DFT results

LaNiAs (P6<sub>3</sub>/mmc)
functional: r2SCAN+rVV10
shear modulus μ: 47 GPa
modulus of elasticity in tension: 122 GPa

YZr<sub>5</sub>N<sub>6</sub> (C2/m)
functional: GGA-PBEsol
shear modulus μ: 157 GPa
modulus of elasticity in tension: 389 GPa